[PET-OMAD-S (machine-learned potential)] MoRhPt (#107): formation energy = -0.3 eV/atom
[rev-vdW-DF2] ordered Sc0.75In0.125Al0.125N (#160) (remark: doubtful: it includes the strain energy of another functional's geometry): formation energy = -1.7 eV/atom
[MACE-MPA-0 (machine-learned potential)] copper(I) tetracyanoborate (#215), -4.5% uniaxial strain along [001], other dimensions held: energy relative to the unstrained cell = 8.123 meV/atom, uniaxial stress, positive in tension = -3.841 GPa
[PBEsol] Rh2CuAl (P4/mmm): elastic constant C13 = 180.6 GPa, elastic constant C33 = 293.2 GPa, elastic constant C44 = 134.5 GPa, Drude plasma energy (mean over directions) = 4.792 eV, Drude plasma energy (in the basal plane) = 4.617 eV, Drude plasma energy (along c) = 5.123 eV
[PBEsol] CaZr2TeO8 (#65), +3% biaxial strain in the (001) plane: energy relative to the unstrained cell = 20.77 meV/atom, mean in-plane stress, positive in tension = 8.364 GPa
[LDA] Zn4GaSi (#47), on the lattice of Zn4GaAl: density of states within about 0.2 eV of the Fermi level = 0.320 states/eV per atom
[PET-OMat-S (machine-learned potential)] B6AsP3Sb2 (#1): volume = 14 Å³/atom
[r2SCAN+rVV10] GeSbTe3 (R3m): lowest optical phonon at the zone centre (negative if imaginary) = 40.53 cm⁻¹
[HSE06] ordered Zr0.5Ti0.25Hf0.25O2 (#44): calculated band gap = 4.2 eV
[TASK] ordered CaCd0.5Zn1.5Se3 (#156): hole mass (harmonic mean over directions) = 0.607 m_e
[rVV10] As2Se3 (C2/m), -1.5% uniaxial strain along [010]: calculated smallest direct gap = 0.585 eV [experiment: unstrained As2Se3 (phase not stated): smallest direct gap = 2.0 eV (single crystal, 300 K, optical absorption)]
[LDA] delafossite PdCoO2 (#166), -1.6% biaxial strain in the (10-10) plane: density of states within about 0.2 eV of the Fermi level = 0.169 states/eV per atom, mean Fermi velocity = 5.085 10⁵ m/s